Computed values

Calculations on the reaction CH2NH2* → CHNH2* + H* on Pt(111) with RPBE//rev-vdW-DF2 (remark: not checked against measurements) yield a reaction energy (each species adsorbed separately) of 0.18 eV.
With r2SCAN+rVV10//rev-vdW-DF2, we obtain for CH$_2$CHCHCH$_2$/Rh(100) (remark: the same calculation in rev-vdW-DF2 missed its lab check) an adsorption energy (negative if bound) of -3.12 eV and a formation energy (against CH4(g) and H2(g)) of 2.23 eV.
With rev-vdW-DF2, we obtain for the band of the bend of SH bonded to Ge and Hf (the higher in wavenumber of 2 such; one mode per cell) at the reacting site after the step S-H* + HfCl4 → S-HfCl3* + HCl on germanium (100)-(2×1) surface with one SH group and one hydrogen atom per dimer and the groups lined up on one side of the row (1.3 nm² cell) (remark: the product may have lower forms) a harmonic wavenumber of 671 cm-1.
With HSE06 on r2SCAN geometries, we obtain for an In atom (bonded to 5 O; 2.53 Å from the defect) at an O vacancy (charge +2; the missing O was bonded to 2 Ga and 1 Zn; nearest metals Zn at 2.2 Å, In at 2.5 Å, Ga at 2.7 Å, Ga at 3.0 Å and Zn at 3.2 Å) in amorphous 2:3:1 indium-gallium-zinc oxide (remark: such values missed their lab check, which had only other elements; a learned potential made the glass; the sign means little, as η is near 1) a quadrupole coupling C_Q of ¹¹⁵In of -276 MHz.
Calculations on a surface Ti atom (bonded to 7 Si, and to Br of the adsorbate; level with the adsorbate-free surface's top heavy atom) beside adsorbed atomic Br on bare C54-TiSi2(001) (coverage 0.64 per nm²) with PBEsol ΔSCF on r2SCAN+rVV10 geometries (remark: its lab check passed, but had no case like this; the thin slab distorts; the surface is metastable, as it has a lower form; includes a rearrangement of the slab; its calibration, in a metal, may not carry over; a bond of the surface opens) yield a core-level Ti 2p3/2 binding energy (from the Fermi level, calibrated to one measured line) of 453.96 eV.
Calculations on an F atom (bonded to C) of intact adsorbed CF on Ru(0001), with a quarter layer of O in hcp hollows (2×2) (coverage 0.99 per nm²) with r2SCAN ΔSCF on r2SCAN+rVV10 geometries (remark: not checked against measurements; at best metastable, as a reacted form is lower) yield a core-level F 1s binding-energy shift (relative to F bonded to H in gaseous HF, after adding the adsorbate-free surface's work function) of -3.40 eV, an initial-state part of the F 1s shift (relative to F bonded to H in gaseous HF, after adding the adsorbate-free surface's work function) of 1.74 eV and a final-state (screening) part of the F 1s shift (relative to F bonded to H in gaseous HF, after adding the adsorbate-free surface's work function) of -5.14 eV.
Calculations on the Mn-N pair (Mn on Ir's site and interstitial N) in iridium (Ir) (space group Fm$\bar{3}$m) (108-site supercell, 3.22 Å apart, sharing 2 host neighbours, N beside 4 Ir) with RPBE on rescaled r2SCAN geometries (remark: not checked against measurements) yield a binding energy (positive if they attract) of 0.022 eV.
With HISS, we obtain for an N dangling bond (backed by two Ga and one Al) with Se in place of the N near the interface of SiO2 on the polar faces of Al0.25Ga0.75N (1.1 Å into the Al0.25Ga0.75N from interface 2, the N face, (000-1), of Al0.25Ga0.75N against SiO2) (remark: one site in one model; shallow levels aren't counted; a charge that is stable in HSE06 wasn't tried in r2SCAN; its depth differs with its charge) a stable charge with the Fermi level at the VBM of Al0.25Ga0.75N of 2 e and a stable charge with the Fermi level at the CBM of Al0.25Ga0.75N of 0.00 e.
Calculations on Ni on La's site in hexagonal La2O3 (space group P-3m1) (net spin 1 μB at charge -2 and 0 μB at charge -3) with r²SCAN (remark: it has rearranged away from the named sites; such values missed their lab check) yield a relaxation energy (charge -2, from the geometry of charge -3) of 1.20 eV, a Huang Rhys factor (charge -2, from the geometry of charge -3) of 43, an effective phonon energy (charge -2, along the -2/-3 configuration coordinate) of 23 meV, a relaxation energy (charge -3, from the geometry of charge -2) of 1.27 eV, a Huang Rhys factor (charge -3, from the geometry of charge -2) of 51 and an effective phonon energy (charge -3, along the -2/-3 configuration coordinate) of 21 meV.
With r2SCAN molecular dynamics, we obtain for the recoil ejection of AlCl(OH2) from the surface of reconstructed OH-terminated amorphous Al$_2$O$_3$ surface with 3.6 HCl/nm² added (kick along the outward normal to the group AlCl(OH2) as a whole, which has 3 Al-O bonds to the surface and whose Al lies 1.47 Å below the highest atom, 1.11 nm² cell at 0 K, one trajectory after a recoil of 10.38 eV, the departing fragment being the kicked atoms with any ligands that hung on them, less any that have broken away) (remark: may be off, as the trajectory didn't conserve energy well; a learned potential made the glass) a magnetic moment within the departing fragment's atomic spheres (at 141.47 fs) of 0.00 μB, a magnetic moment within the departing fragment's atomic spheres (at 189.79 fs) of 0.00 μB and a magnetic moment within the departing fragment's atomic spheres (at 247.18 fs) of 0.00 μB.
With r²SCAN, we obtain for an O atom (bonded to 3 In; 3.90 Å from the defect) at an O vacancy (charge +2; the missing O was bonded to 2 In and 1 Ga; nearest metals Ga at 2.0 Å, In at 2.2 Å, In at 2.6 Å, In at 3.0 Å and Ga at 3.4 Å) in In-Ga-O in the amorphous phase (In:Ga at. ratio 2:1) (remark: not checked against measurements; a learned potential made the glass; without the cell's charged background, about 0.2 eV higher per unit of positive charge; with the core hole its sign may differ) an initial-state O 1s binding-energy shift (relative to its element's mean in the defect-free film) of -0.32 eV and an initial-state O 1s binding-energy shift (relative to the same atom without the defect) of 0.09 eV.
With transition-state theory on RPBE//r2SCAN+rVV10, we obtain for the reaction MeOH → OMe* + H* (dissociative adsorption) on bare rutile TiO2(110) (1.15 nm² cell) (remark: r2SCAN+rVV10 missed its lab check on barriers; sensitive to the slab's thickness) a log10 of the rate constant of crossing the barrier in s⁻¹ (from the adsorbed state, 100 °C) of 10.7, a log10 of the rate constant of crossing the barrier in s⁻¹ (from the adsorbed state, 200 °C) of 11.1, a log10 of the rate constant of crossing the barrier in s⁻¹ (from the adsorbed state, 300 °C) of 11.4 and a log10 of the rate constant of crossing the barrier in s⁻¹ (from the adsorbed state, 400 °C) of 11.5.
With r2SCAN on r2SCAN+rVV10 geometries, we obtain for a surface Si atom (bonded to 3 Si, and to Si of the adsorbate; 1.9 Å below the adsorbate-free surface's top heavy atom) beside reacted Si2H6 (split into SiH3 (on Si) and ClH3Si (with Cl from the slab, with no bond to the surface)) on Cl–Si(111) (one Si–Cl bond per top-layer atom) (coverage 0.87 per nm²) (remark: other products may be lower) a Bader charge of Si (ground state) of 0.00 e and a Bader charge of Si (with the core hole, counting its charge) of -1.51 e.
Calculations on a substitutional hafnium dopant in cubic diamond (carbon) (in its lowest form at each charge) with r²SCAN yield a relaxation volume (charge -1, Fermi level at the valence band top) of 16.7 Å³, a relaxation volume (charge -1, Fermi level at the conduction band bottom) of 15.9 Å³, a slope of the formation energy with tensile biaxial strain in the (001) plane (charge -1, Fermi level at the valence band top, minimum over orientations) of -861 meV/%, a slope of the formation energy with tensile biaxial strain in the (001) plane (charge -1, Fermi level at the valence band top, maximum over orientations) of -794 meV/%, a slope of the formation energy with tensile strain under uniaxial stress along [110] (charge -1, Fermi level at the valence band top, minimum over orientations) of -425 meV/% and a slope of the formation energy with tensile strain under uniaxial stress along [110] (charge -1, Fermi level at the valence band top, maximum over orientations) of -392 meV/%.
Calculations on ZrF$_4$* + AlH$_2$* → AlH$_2$F* + ZrF$_3$* on the Al-terminated D023 ZrAl$_3$(110) surface with optB88-vdW//rev-vdW-DF2 (remark: this method puts whole depositions too far uphill) yield a reaction energy (each species adsorbed separately) of 0.48 eV.
Calculations on C$_2$H$_8$N$_2$ binding to [Bi(C$_2$H$_8$N$_2$)(H$_2$O)$_5$]³⁺ in water (giving [Bi(C$_2$H$_8$N$_2$)$_2$(H$_2$O)$_4$]³⁺ + H$_2$O) (ligand, in any protonation state: ethylenediamine) with ωB97M-V/SMD//B3LYP-D4 with no outer waters (remark: this method missed its lab check; the method's mean absolute error on like measurements is 9.3 log units) yield a log10 of the binding constant at 25 °C of 9.7 and a standard Gibbs energy of reaction at 25 °C of -55.1 kJ/mol.
With HSE06, we obtain for Al on Ga's site next to B on Ga's site in wurtzite GaN (space group P63mc) (charge +1, spin 1/2, about Cs symmetry, nucleus: N with 1 Al at 1.89 Å and 3 Ga at 1.95 to 1.96 Å, 2.89 Å from the atom with the most spin) an isotropic ¹⁴N hyperfine coupling a of 4.45 MHz, an axial ¹⁴N hyperfine coupling b (A∥ = a + 2b) of 2.40 MHz, a quadrupole coupling eQVzz/h of ¹⁴N of -0.78 MHz, a field-gradient asymmetry η of 0.17, a net spin on the atom (in its Voronoi cell) of 0.041 electrons and a net s spin on the atom (in its PAW sphere) of 0.002 electrons.
Calculations on the band of the N-H stretch of NH bonded to C and Hf (one mode per cell) at the reacting site after the step O-HfCl3* + MeNH2 → O-HfCl2(NHMe)* + HCl (earlier: HfCl4 binds at O-H and loses Cl as HCl) on α-cristobalite SiO$_2$(101) slab bearing 4.9 single silanols (≡Si-OH) per square nanometer of surface (1.6 nm² cell) with PBEsol (remark: not checked against measurements; another conformer than in r2SCAN+rVV10; the product may have lower forms) yield an infrared intensity (per cell, field normal to the surface) of 5.4 km/mol.
Calculations on gaseous Mn(O2CH)2 (name: bis(formato)manganese) with binary-encounter-Bethe (BEB) theory on G0W0 levels//ωB97X-D3(BJ) (remark: not checked against measurements) yield a total electron-impact ionization cross section at 12 eV of 0.0921 Å², a total electron-impact ionization cross section at 15 eV of 1.08 Å², a total electron-impact ionization cross section at 20 eV of 3.38 Å², a total electron-impact ionization cross section at 30 eV of 7.37 Å², a total electron-impact ionization cross section at 50 eV of 11.4 Å² and a total electron-impact ionization cross section at 70 eV of 12.8 Å².
Calculations on perovskite BaZrO$_3$ with 1 Bi and 1 K for Ba per 8 formula units (lowest arrangement found, stress-free, space group Pm) with DD-PBE0 on r2SCAN+rVV10 geometries (remark: not checked against measurements) yield a calculated band gap of 5.11 eV.
With RPBE//rev-vdW-DF2, we obtain for SiH3SiHSiH3 adsorbed on Ni/Si-terminated NiSi(111) precovered with 1.3 iPr-amd per nm² (1.54 nm² cell, iPr-amd: N,N'-diisopropylacetamidinate) (remark: the same calculation in rev-vdW-DF2 missed its lab check on clean surfaces; an adsorbed state may be short-lived; the clean surface's cell may differ in width) a change in adsorption energy from the clean surface (positive if weaker) of 1.14 eV.
Calculations on the reactant adduct in the vapor-phase protolysis step Sc(CH$_3$O)Br$_2$ + CH$_3$OH → Sc(CH$_3$O)$_2$Br + HBr (singlet) with ωB97X-D3(BJ) yield a H-Br distance (bond that the reaction forms) of 2.97 Å and a H-Br Mayer bond order (bond that the reaction forms) of 0.00.
With PBEsol, we obtain for Y-doped monoclinic HfO$_2$ (P21/c) with Y on 6.25% of cation sites and charge-compensating vacancies on 1.56% of O sites (clamped to the polar phase's (001) plane at -2% biaxial strain, in its own lowest orientation, one quasi-random Hf30Y2O63 cell) (remark: not checked against measurements) an energy relative to the polar Pca21 film of -36.9 meV per formula unit.
With HSE06, we obtain for Gd-doped monoclinic Hf$_{0.25}$Zr$_{0.75}$O$_2$ (P21/c) with Gd on 6.25% of cation sites and charge-compensating vacancies on 1.56% of O sites (stress-free, one quasi-random Zr23Hf7Gd2O63 cell) (remark: not checked against measurements; 4f levels left out) a calculated band gap (counting any defect levels) of 5.33 eV.